Simulation summary

α-quartz silica, V$_{O}$-V$_{Si}$, spin magnetic moments of 1 and 0 μB in charge states -1 and -2, respectively
functional: DFT-HSE06
remark: it has rearranged away from the named sites; such values missed their lab check
relaxation energy in charge state -1, from the equilibrium geometry of charge state -2: 1.34 eV
Huang–Rhys factor for lattice relaxation after the charge-state change -2 → -1, evaluated in charge state -1: 30
ħΩ (charge -1, -1/-2 configuration coordinate): 36 meV
relaxation energy in charge state -2, from the equilibrium geometry of charge state -1: 1.42 eV
Huang–Rhys factor for lattice relaxation after the charge-state change -1 → -2, evaluated in charge state -2: 31
ħΩ (charge -2, -1/-2 configuration coordinate): 38 meV